ZnAg2TiS4 (space group I-4) | PBEsol | formation energy -0.69 eV/atom
YCuIn (space group P63/mmc, hexagonal) | HSE06 | formation energy -0.46 eV/atom
FeSbAs (space group Pmn21, orthorhombic) | HSE06 | formation energy 0.16 eV/atom
CsCdAs (space group P4/nmm, tetragonal) | r²SCAN | formation energy -0.55 eV/atom